rev-vdW-DF2 gives a single Sn adatom on Si(100)-(2×1):Cl (1 Cl per Si dimer atom) (remark: the same calculation in r2SCAN+rVV10 missed its lab check on barriers; the adatom is metastable, as it's lower once it enters or rearranges the surface) a lowest hopping diffusion barrier of 0.793 eV and a second-lowest directional hopping barrier for surface diffusion of 0.842 eV.
PBE0-D3(BJ)/SMD//B3LYP-D4 predicts that the wet-etch reaction in which aqueous HF2⁻ breaks the Ge-Ge bond of germanium modeled as a Ge(OH)2F-GeH3 cluster (microsolvated by 3 extra waters, 1 mol/L etchant, associative route) (remark: this method missed its lab check) has a complexation free energy at 25 °C (reactant complex minus separated reactants) of 16.4 kJ mol⁻¹, a G(first intermediate, adduct) − G(separated reactants) at 25 °C of 13.4 kJ mol⁻¹, a ΔG(TS2) vs. separated reactants (Ge–F formation, 2 H transfers, 25 °C) of 74.9 kJ mol⁻¹, a ΔG(separated reactants → adduct Int2) at 25 °C of 38.4 kJ mol⁻¹, a Gibbs free energy of TS3 relative to separated reactants (Ge–Ge cleavage, 25 °C) of 140.8 kJ mol⁻¹ and a Gibbs energy at 25 °C of the third reaction intermediate (bond broken, new group bonded to the center) minus that of the separated reactants of 122.3 kJ mol⁻¹.
harmonic transition-state theory on rev-vdW-DF2 predicts that the reaction H2* → 2 H* on Ni-terminated δ-Ni2Si(100) (axes b < a < c) precovered with 5.7 SiCl per nm² (1.05 nm² cell) (remark: this method missed its lab check on clean surfaces' barriers) has a decadic logarithm of the forward rate coefficient in s⁻¹ at 200 °C of 11.8, a decadic logarithm of the forward rate coefficient in s⁻¹ at 300 °C of 12.0, a decadic logarithm of the forward rate coefficient in s⁻¹ at 400 °C of 12.2, a log10 of the reverse rate constant in s⁻¹ at 300 °C, per site at unit coverages of 10.5 and a log₁₀ of the reaction probability per gas-surface collision at 300 °C, without blocking by the layer of -0.5.
RPBE-D3//r2SCAN+rVV10 gives SiHCl3 on pristine hexagonal wurtzite ZnO(10-10) (coverage 0.75 per nm², reacted: split into SiHCl2 (on O and Zn) and Cl (on Zn), 1 Si-Cl bond opened) (remark: not checked against measurements; other products may be lower) an energy of reactive adsorption from the gas phase, negative for exothermic adsorption of -2.49 eV.
r2SCAN meta-GGA predicts that K migration by the vacancy mechanism in TiN (Fm-3m) (on Ti's site, paired with a vacancy of Ti) has a potassium Bader net charge in the minimum-energy state of 0.59 e, a local magnetic moment on K in the most stable configuration of 0 μB, a relaxation volume in the lowest-energy state of 6.8 Å3 and a minimum K-N distance in the ground state of 2.31 Å.
HSE06 hybrid DFT gives (Ge2O)≡P in place of (Ge2O)≡Ge• near the GeO2/Ge(001) interface (0.8 Å deep in Ge, measured from interface 1) (remark: one site in one model) a net spin magnetic moment in charge state 0 of 0.00 μB, a closest-neighbor bond length of the P atom, to O, charge state 0 of 1.596 Å and a net atomic charge on the P atom from IAO population analysis, charge state 0 of 0.55 e.
r2SCAN meta-GGA predicts that a Zn atom (bonded to 4 O; 3.30 Å from the defect) at interstitial H (charge -1; as a hydroxyl; nearest metals Zn at 2.4 Å, Zn at 2.5 Å, Zn at 2.6 Å, Zn at 2.7 Å and In at 2.8 Å) in amorphous In-Ga-Zn oxide (In:Ga:Zn = 1:1:2) (remark: such values missed their lab check; a learned potential made the glass; it may ionize in a larger cell; metals trap two of the electrons, and in HSE06 such forms are almost never as stable as charge +1) has a ⁶⁷Zn C_Q of -19.5 MHz and an EFG asymmetry parameter η of 0.23.
r2SCAN meta-GGA gives Ga-substituted Pbca Hf0.25Zr0.75O2 (antipolar orthorhombic), Ga/(all cations) = 12.5%, compensating O vacancy site fraction = 3.12% (zero pressure, one Zr21Hf7Ga4O62 SQS) (remark: not checked against measurements; the polar phase is strongly distorted) an energy referenced to the polar Pca21 structure of 26.2 meV per formula unit.